First-principles data

HSE06 predicts that Rh_Hf in monoclinic hafnium oxide (charge +1, spin 1, about C1 symmetry, nucleus: O with 1 Rh at 2.14 Å and 3 Hf at 2.17 to 2.37 Å, 2.14 Å from the atom with the most spin) has a ¹⁷O A_iso of -2.98 MHz, an anisotropic ¹⁷O hyperfine coupling constant b (A∥ = a + 2b) of -3.52 MHz, a nuclear quadrupole coupling constant of ¹⁷O of -4.57 MHz, a η_Q of 0.06, a spin density integrated over the atom's Voronoi cell of 0.032 electrons and a PAW-sphere s spin population of the atom of 0.001 electrons.